r2SCAN meta-GGA run on α-aluminum(III) oxide, Pt_{Al} (remark: the spin is unsure) finished: on-site magnetic moment of Pt in the 0 charge state, integrated over the PAW sphere = 0.60 μB, on-site magnetic moment of Pt in the -1 charge state, integrated over the PAW sphere = 1.33 μB